According to derived from AMSET without the carriers' screening of phonons (r²SCAN's bands fitted to HSE06's, with spin-orbit coupling), and from the phonons' Boltzmann equation (r²SCAN+rVV10), Al2MgSiN4 in I-42m, tetragonal has a peak p-type ZT at 900 K with the lattice thermal conductivity scaled from 300 K of 0.0148.